PBE0-D3(BJ)//ωB97X-D3(BJ) gives the gas-phase reaction CoCp(CO)2 + SiF(OSiH3)3 → CoF(CO)2 + Si(OSiH3)3(cyclo[CHCHCHCHCH]) (second reactant: a molecular model of a fluoride; surface modeled: silica) (remark: not checked against measurements; another of the model's groups binds in the highest saddle, which may lie too low) a relative enthalpy of the triplet transition state for step 1 of 2 at 298 K (separated reactants = 0) of 152.5 kJ mol⁻¹. PW6B95-D3(BJ)//ωB97X-D3(BJ) gives the gas-phase protolysis Ru(CH2CHCH2)2(cod) + HI → Ru(CH2CHCH2)(cod)I + CH3CHCH2 (cod: 1,5-cyclooctadiene) (remark: the same calculation in ωB97M-V missed its lab check on activation energies) a singlet TS enthalpy at 298 K with respect to the isolated reactants (step 1 of 2) of 32.3 kJ mol⁻¹.